Simulation summary

Formula, Symmetry, Theory, Conduction-band effective mass [mₑ]
Ge2Sc2S5, P-3m1, LDA, 0.36